DFT results

Calculations on AlMn2S8Ti3 (R-3m) with LDA yield an electronic DOS in a window of about ±0.4 eV centered on the Fermi energy of 0.632 states/eV per atom, a spin polarization P close to the Fermi level of -40.79 % and a maximum atom-resolved spin moment of 4.422 μB.

Calculations on Mn4Al4Si3Ge (I4mm) (spins ferromagnetic) with PBEsol yield an electronic DOS in a window of about ±0.4 eV centered on the Fermi energy of 0.532 states/eV per atom, a spin polarization P close to the Fermi level of -43.21 % and a maximum atom-resolved spin moment of 1.574 μB.